Compound, Space group, System, Theory, Result
Ag5Ga3, "C2/m, no. 12", -, r2SCAN meta-GGA, mass density 9.181 g/cm3; mean nearest-neighbour (NN) spacing 2.827 Å; unit cell dimension a 12.55 Å; b-axis length 2.889 Å; unit-cell edge length c 9.486 Å; conventional unit-cell parameter β 128.1 deg
MgHg3S4, R3m, -, r2SCAN meta-GGA, mass density 6.206 g/cm3; mean nearest-neighbour (NN) spacing 2.524 Å; unit cell dimension a 4.153 Å; unit-cell edge length c 40.53 Å; mean S-site bond distance (CN = 4) 2.541 Å
Hg8S3O2SeTe2, "Pmm2, no. 25", -, DFT (PBEsol), mass density 8.370 g/cm3; mean nearest-neighbour (NN) spacing 2.445 Å; unit cell dimension a 4.121 Å; b-axis length 8.442 Å; unit-cell edge length c 11.79 Å; avg. 1NN shell distance (Hg site) 2.491 Å
CuGaF4, "P-43m, no. 215", at 4 gigapascals, r2SCAN meta-GGA, mass density 4.219 g/cm3